Simulation summary

1. GePtTe(100) slab (space group Pca2₁), 12.5 Å film: PBEsol work function 4.7 eV
2. La₃PSe₂(010) slab (space group C2/m), 19.1 Å film: PBEsol work function 2.6 eV
3. AgAu₃Sc₂(110) slab (space group P4mm), 12.4 Å film: HSEsol work function 4.3 eV
4. Hf₅In₃, (110) surface slab, about 11 Å thick ({100} on the underlying cubic axes), with Ga for the outermost In: PBEsol work function 3.9 eV
5. Au₆RhZr₂(100) slab (space group C2/m), 12.0 Å film: r2SCAN work function 4.5 eV
6. BCa₃Ir₂(100) slab (space group C2/c), 4.5 Å film: HSE06 work function 3.2 eV
7. AtHfN, C substituting for N in a sheet, 1 in 8: PBEsol (remark: doubtful) work function 5.0 eV
8. MnCo3Ga2 (space group Cmmm), (010) surface, 17.8 Å film: PBEsol work function 4.9 eV
9. ZrAuZn2 (space group Fm-3m), (110) surface, 4.5 Å film: TM work function 4.1 eV
10. Ge₂Ni₂Pd₄Si(010) slab (space group Amm2), 21.7 Å film: LDA work function 4.9 eV
11. Pb₆S₅(110) slab (space group C2/m), 17.6 Å film: N12 work function 2.8 eV
12. CaLaRh4In2 (space group P-6m2), (11-20) surface, 9.1 Å film: HSE06 work function 3.3 eV
13. CoIr₄Ru₄, (100) surface slab, about 8 Å thick (on the ordered crystal's own axes), with Pt for the outermost Ir: MS-B86bl (remark: doubtful) work function 4.6 eV
14. CrV₃(010) slab (space group Immm), 4.1 Å film: vdW-DF-cx work function 4.3 eV
15. Zr6GaBi2 (space group P-62m), (10-10) surface, 6.6 Å film: optPBE-vdW work function 3.9 eV
16. CuSiY(11-20) slab (space group P-6m2), 16.3 Å film: TM work function 4.0 eV
17. BiLaY(100) slab (space group P4/nmm), 6.9 Å film: HSE06 work function 3.1 eV
18. AlSc₂Y(110) slab (space group P4mm), 4.7 Å film: LDA work function 2.7 eV
19. Co₃Ga₄(0001) slab (space group R-3m), 6.4 Å film: v2-sregTM work function 4.6 eV
20. Al₄CoCu₂(110) slab (space group C2/m), 7.9 Å film: HISS work function 4.4 eV
21. TaTe2 (space group P-6m2), sheet, 2 layers: OFR2 work function 5.0 eV
22. Rh₈V, (100) surface slab, about 8 Å thick ({110} on the underlying cubic axes), with Ni for the outermost Rh: r2SCAN (remark: doubtful) work function 4.4 eV
23. RuRh2Pt6 (space group C2/m), (100) surface, 8.2 Å film: LDA work function 5.5 eV
24. Fe4GaAl5 (space group P4/mmm), (110) surface, 6.2 Å film: PBEsol work function 4.6 eV